Simulation summary

Within WC, BaLaV2O5 [P4/mmm] is found to have a net moment of 0.4 μB/atom.
CoIr7 [Fm-3m] was studied in mBEEF, where its net moment equals 0.4 μB/atom.
Fr2MnI2Cl4 [I4/mmm] ((001) biaxial strain, ε∥ = +1%, ε⊥ = 0) was studied in optB88-vdW+U, where its net moment equals 0.3 μB/atom.
VSnS2Se2 [P-3m1] ((0001) in-plane biaxial strain of -2%) was studied in rVV10, where its net moment equals 0.2 μB/atom.
Sr2FeO3 [Immm] was studied in HISS, where its net moment equals 0.7 μB/atom.
CaFeOS [P2_1] ((100) in-plane biaxial strain of -2.4%) was studied in HISS, where its net moment equals 0.0 μB/atom.
Within PBEsol+SOC, PdFeOTe [P4/nmm] ([110] axis strained uniaxially by -1%) is found to have a net moment of 0.8 μB/atom.
VAg2 [Cmcm] was studied in PBEsol+SOC (remark: not the ground state), where its net moment equals 0.6 μB/atom.